r²SCAN+rVV10//rev-vdW-DF2 predicts that the reaction Ir(MeCp)(chd)* → Ir(cyclo[C(CH2)CHCHCHCH])(chd)* + H* on Ir(211) precovered with 7.7 CO per nm² (1.82 nm² cell, chd: 1,3-cyclohexadiene) (remark: the same calculation in rev-vdW-DF2 missed its lab check on clean surfaces' barriers; it binds differently on the clean surface) has a transition-state destabilisation relative to the clean surface, both energies referenced to the gas (positive = less stable) of 2.21 eV.
r²SCAN+rVV10//rev-vdW-DF2 gives the reaction HCOOH* → HCO* + OH* on Mo(110) precovered with 2.3 (EtCp) per nm² (1.75 nm² cell) (remark: the same calculation in rev-vdW-DF2 missed its lab check on clean surfaces' barriers; the clean surface's cell may differ in width) a transition-state destabilisation relative to the clean surface, both energies referenced to the gas (positive = less stable) of 0.16 eV.
RPBE//rev-vdW-DF2 predicts that the elementary step HCOOH* → CHOH* + O* on Rh(111) precovered with 1.3 cyclopentadienyl groups per nm² (cell cross-section 1.57 nm^2) (remark: the clean surface's cell may differ in width) has a transition-state destabilisation relative to the clean surface, both energies referenced to the gas (positive = less stable) of 0.01 eV.
optB88-vdW//rev-vdW-DF2 gives the reaction Ru(dmbd)(CO)3* → Ru(CO)3* + dmbd* on Ru(10-15) precovered with 1.2 dmbd per nm² (1.69 nm² cell, dmbd: 2,3-dimethylbutadiene) (remark: the same calculation in rev-vdW-DF2 missed its lab check on clean surfaces' barriers; the clean surface was searched harder than the layer) a transition-state destabilisation relative to the clean surface, both energies referenced to the gas (positive = less stable) of 0.33 eV.
r²SCAN+rVV10//rev-vdW-DF2 predicts that cleavage of SiH₃Cl* into SiH₂Cl* + H* on a CoSi₂(111) slab terminated by Si and pre-covered by 1.3 diisopropylacetamidinate per nm² (1.49 nm² cell, iPr-amd: N,N'-diisopropylacetamidinate) (remark: the same calculation in rev-vdW-DF2 missed its lab check on clean surfaces' barriers; the clean surface's cell may differ in width; DFT didn't follow the whole path; the clean surface's value is doubtful; it binds differently on the clean surface) has a transition-state destabilisation relative to the clean surface, both energies referenced to the gas (positive = less stable) of 0.04 eV.
rev-vdW-DF2 gives the reaction Ti(N(CH3)2)4* → Ti(N(CH3)2)3* + N(CH3)2* on Si-terminated C54-TiSi2(111) precovered with 8.8 Si per nm² (cell cross-section 1.82 nm^2) (remark: this method missed its lab check on clean surfaces' barriers; the barrier may be far too high, as the path may not begin at the reactant's lowest pose; the search may have missed a lower arrangement of the layer; the clean surface was searched harder than the layer; it binds differently on the clean surface; the clean surface's cell may differ in width) a transition-state destabilisation relative to the clean surface, both energies referenced to the gas (positive = less stable) of 0.41 eV.
RPBE//rev-vdW-DF2 predicts that the reaction Ru(acac)3* → Ru(acac)2* + acac* on Al-terminated RuAl(100) precovered with 14.9 Al per nm² (1.61 nm² cell, acac: acetylacetonate) (remark: the layer is metastable; the clean surface's value is doubtful; it binds differently on the clean surface) has a transition-state destabilisation relative to the clean surface, both energies referenced to the gas (positive = less stable) of -0.58 eV.
r²SCAN+rVV10//rev-vdW-DF2 gives the step Si₃H₈* → SiH₃SiHSiH₃* + H* on O-precovered CsCl-type RuSi(110) (Ru/Si termination, 12.3 O nm⁻²) (cell cross-section 0.97 nm^2) (remark: the same calculation in rev-vdW-DF2 missed its lab check on clean surfaces' barriers; the layer has a lower arrangement that the search missed; the barrier may be too high, as the path starts above the reactants' lowest state; the surface itself rearranges; counts from the reactant's rearranged layer; the top may be too high, as its layer is in a higher form than the reactant's; the search may have missed a lower arrangement of the layer; may include a further rebuilding of the surface; a lower path, on which other bonds change too, may exist; the clean surface was searched harder than the layer; it binds differently on the clean surface) a transition-state destabilisation relative to the clean surface, both energies referenced to the gas (positive = less stable) of 3.60 eV.
RPBE//rev-vdW-DF2 predicts that the reaction Si2H6* → 2 SiH3* on Si-terminated IrSi(011) (axes b < a < c) precovered with 7.6 Si per nm² (cell cross-section 1.57 nm^2) (remark: it binds differently on the clean surface; the clean surface's value is doubtful) has a transition-state destabilisation relative to the clean surface, both energies referenced to the gas (positive = less stable) of -0.06 eV.
RPBE//rev-vdW-DF2 predicts that the reaction MoF₅* + Si* → MoF₄* + SiF* on Si-terminated Mo₃Si(110) precovered with 8.9 Si per nm² (cell cross-section 1.35 nm^2) (remark: the clean surface's value is doubtful; only an estimate, as no saddle converged) has a transition-state destabilisation relative to the clean surface, both energies referenced to the gas (positive = less stable) of 0.34 eV.
r²SCAN+rVV10//rev-vdW-DF2 gives the transfer of one chlorine atom from AlCl₃* to the surface, leaving AlCl₂*, on Al₃Sc(111) (Al/Sc-terminated, 4.3 preadsorbed N(CH₃)₂/nm²) (cell cross-section 1.16 nm^2) (remark: the same calculation in rev-vdW-DF2 missed its lab check on clean surfaces' barriers; the saddle has no imaginary mode on a rigid slab; the surface itself rearranges; it binds differently on the clean surface) a transition-state destabilisation relative to the clean surface, both energies referenced to the gas (positive = less stable) of 0.73 eV.
rev-vdW-DF2 gives the reaction Si2H6* → SiH3SiH2* + H* on Si-terminated MnP-type RhSi(011) (axes b < a < c) precovered with 4.4 PF3 per nm² (cell cross-section 1.58 nm^2) (remark: this method missed its lab check on clean surfaces' barriers; the clean surface was searched harder than the layer; it binds differently on the clean surface) a transition-state destabilisation relative to the clean surface, both energies referenced to the gas (positive = less stable) of 0.64 eV.
rev-vdW-DF2 gives the reaction Ti(N(CH3)2)2Cl2* → Ti(N(CH3)2)Cl2* + N(CH3)2* on Al-terminated Al3Ti(110) precovered with 5.0 C2H5 per nm² (1.4 nm² cell) (remark: this method missed its lab check on clean surfaces' barriers; the barrier may be too high, as the path starts above the reactants' lowest state; the saddle has no imaginary mode on a rigid slab; the program warned about an electronic state; the layer rearranges into a higher form than its reference, and a lower one may exist; it binds differently on the clean surface) a transition-state destabilisation relative to the clean surface, both energies referenced to the gas (positive = less stable) of 3.39 eV.
RPBE//rev-vdW-DF2 gives SiH₂I₂* dissociation into SiHI₂* and H* on the Si-terminated (112) surface of tetragonal WSi₂ with 12.9 preadsorbed O atoms per nm² (cell cross-section 1.24 nm^2) (remark: the surface itself rearranges; may include a further rebuilding of the surface; it binds differently on the clean surface) a transition-state destabilisation relative to the clean surface, both energies referenced to the gas (positive = less stable) of 1.21 eV.
r²SCAN+rVV10//rev-vdW-DF2 gives the reaction Al(C2H5)3* → Al(C2H5)2* + C2H5* on Al-terminated γ-TiAl(110) precovered with 6.6 C2H5 per nm² (cell cross-section 1.37 nm^2) (remark: the same calculation in rev-vdW-DF2 missed its lab check on clean surfaces' barriers; the barrier may be too high, as the path starts above the reactants' lowest state; the saddle has no imaginary mode on a rigid slab; the surface itself rearranges; the layer rearranges into a higher form than its reference, and a lower one may exist; may include a further rebuilding of the surface; the slab's lower magnetic state isn't used; it binds differently on the clean surface) a transition-state destabilisation relative to the clean surface, both energies referenced to the gas (positive = less stable) of 3.49 eV.
RPBE//rev-vdW-DF2 predicts that the reaction Cu(hfac)(vtms)* → Cu(vtms)* + hfac* on Al-terminated θ-CuAl2(001) precovered with 1.6 CH3CH(CH2)CH3 per nm² (1.83 nm² cell, hfac: hexafluoroacetylacetonate, vtms: vinyltrimethylsilane, SiC5H12) (remark: the layer has a lower arrangement that the search missed; the clean surface's value is doubtful) has a transition-state destabilisation relative to the clean surface, both energies referenced to the gas (positive = less stable) of 0.46 eV.
optB88-vdW//rev-vdW-DF2 gives the reaction Ni(acac)2* → Ni(CH3C(O)CHC(CH2)O)(acac)* + H* on Ni/Si-terminated NiSi(111) precovered with 2.6 N(CH3)2 per nm² (1.54 nm² cell, acac: acetylacetonate) (remark: the same calculation in rev-vdW-DF2 missed its lab check on clean surfaces' barriers; a lower path, on which other bonds change too, may exist; only an estimate, as no saddle converged; it binds differently on the clean surface) a transition-state destabilisation relative to the clean surface, both energies referenced to the gas (positive = less stable) of 2.39 eV.
optB88-vdW//rev-vdW-DF2 predicts that the splitting of adsorbed Ta(CH₃)₃Cl₂ into adsorbed Ta(CH₃)₃Cl and one chlorine adatom on Al-terminated Al₃Ta(110) with aluminum predeposited at an areal density of 17.2 atoms/nm² (cell cross-section 1.4 nm^2) (remark: the same calculation in rev-vdW-DF2 missed its lab check on clean surfaces' barriers; it binds differently on the clean surface) has a transition-state destabilisation relative to the clean surface, both energies referenced to the gas (positive = less stable) of 0.14 eV.
RPBE//rev-vdW-DF2 predicts that the transfer of one hydrogen atom from SiHCl₃* to the surface, leaving SiCl₃*, on CoSi(100) (Co/Si-terminated, 3.4 preadsorbed CO/nm²) (cell cross-section 1.17 nm^2) (remark: an earlier saddle may be higher; the clean surface's value is doubtful) has a transition-state destabilisation relative to the clean surface, both energies referenced to the gas (positive = less stable) of 0.37 eV.
rev-vdW-DF2 gives the SiH₂I₂* → SiH₂I* + I* step on Ni-terminated δ-Ni₂Si(100), indexed with b < a < c, at an Si precoverage of 13.4 nm⁻² (cell cross-section 1.05 nm^2) (remark: this method missed its lab check on clean surfaces' barriers; the surface itself rearranges; the saddle is mainly another motion than the bond's breaking; it binds differently on the clean surface) a transition-state destabilisation relative to the clean surface, both energies referenced to the gas (positive = less stable) of 1.94 eV.
rev-vdW-DF2 gives Si₃H₈* + I* → SiH₃SiH₂SiH₂* + HI* on Si-terminated TaSi₂(101̄2) with an I precoverage of 6.5 per nm² (cell cross-section 1.53 nm^2) (remark: this method missed its lab check on clean surfaces' barriers; the barrier may be too high, as the path starts above the reactants' lowest state; the surface itself rearranges; the layer rearranges into a higher form than its reference, and a lower one may exist; the search may have missed a lower arrangement of the layer; a lower path, on which other bonds change too, may exist; it binds differently on the clean surface; the clean surface's value is doubtful) a transition-state destabilisation relative to the clean surface, both energies referenced to the gas (positive = less stable) of 3.34 eV.
r²SCAN+rVV10//rev-vdW-DF2 predicts that the reaction SiH3N(CH3)2* → N(CH3)2* + SiH3* on Si-terminated NiSi2(111) precovered with 15.6 Ni per nm² (1.15 nm² cell) (remark: the same calculation in rev-vdW-DF2 missed its lab check on clean surfaces' barriers; it binds differently on the clean surface; the clean surface's value is doubtful) has a transition-state destabilisation relative to the clean surface, both energies referenced to the gas (positive = less stable) of -0.95 eV.